DFT results

| Compound | Symmetry | Method | ΔH<sub>f</sub> [eV atom⁻¹] |
|---|---|---|---|
| F<sub>2</sub>I<sub>4</sub>K<sub>2</sub>Pb | I4/mmm | HSE06 | -1.4 |